First-principles data

Formula; Symmetry; Functional; Assured density-of-states mass of the electrons in HSE06 [mₑ]; Least vertical distance from the electrons' band to the next, near its edge, in HSE06, up to 5 eV [eV]; Mean electron mass within the layers in HSE06 [mₑ]
BiHgSbS4; C2/m; DFT-HSE06; 0.42; 0.55; 0.43